When a single chlorine atom on the (110) face of tungsten is calculated with r²SCAN+rVV10, the nearest-neighbor W distance at the lowest-energy site is 2.48 Å, the perpendicular height over the clean surface's highest atom, in the most favorable site is 1.92 Å, the net atomic charge from Bader analysis at the most stable site is -0.63 e and the absolute Hirshfeld spin moment of the adatom at its most stable site is 0.00 μB.